Q: What does hybrid DFT (HSE06) give for the (Mg<sub>Hf</sub> + v<sub>O</sub>) complex in polar orthorhombic hafnium oxide (Pca2<sub>1</sub>) (charge -1, spin 1/2, on the O site with 3 Hf at a mean 2.10 Å, about C1 symmetry, nucleus: Hf with 7 O at 2.04 to 2.27 Å, 3.52 Å from the atom with the most spin) (remark: hardly checked against measurements for such a metal; the electron may be partly the host's own; the orbital term is left out, and may be large; the isotropic part lacks core polarization)?
A: The isotropic component of the ¹⁷⁷Hf hyperfine tensor is 22.1 MHz and the ¹⁷⁷Hf anisotropic hyperfine parameter b (A∥ = a + 2b) is 0.58 MHz.